With HSE06, we obtain for Ti substituting for I (site 2 of 2) in a sheet of LiInI4O12 (1 in 8) (remark: doubtful) a calculated width of the largest electronic gap close to E_F of 3.191 eV. Calculations on Sn2GeSeTe2 in P3m1 with HSE06 yield a calculated width of the largest electronic gap close to E_F of 0.579 eV and a calculated occupied-unoccupied gap of 0.579 eV. Calculations on Cd3HgZn2S6 in P3m1 with HSE06 yield a calculated width of the largest electronic gap close to E_F of 1.832 eV and a calculated occupied-unoccupied gap of 1.832 eV. Calculations on K2Na2SeTe in P4mm with LDA yield a calculated width of the largest electronic gap close to E_F of 1.667 eV and a calculated occupied-unoccupied gap of 1.667 eV. Calculations on Ge_In (site 3 of 4) in In4Al4P7As in Pm (1 out of 8) with vdW-DF-cx yield a calculated width of the largest electronic gap close to E_F of 0.535 eV and a calculated occupied-unoccupied gap of 0.000 eV. With r²SCAN0, we obtain for Fe_Mn in RaMn2O3 in C2/m (1 out of 12) (remark: doubtful) a calculated width of the largest electronic gap close to E_F of 3.177 eV. Calculations on Al_Cd (next to 1 S and 3 Se) in Cd4SSe3 in Pmm2 (1 out of 16) with LDA yield a calculated width of the largest electronic gap close to E_F of 0.422 eV and a calculated occupied-unoccupied gap of 0.000 eV. With HSE06, we obtain for neutral S_Sb (site 3 of 4) in a sheet of Sb4STe5 (calculated in a cell of 20 atoms) a calculated width of the largest electronic gap close to E_F of 0.887 eV and a calculated occupied-unoccupied gap of 0.000 eV.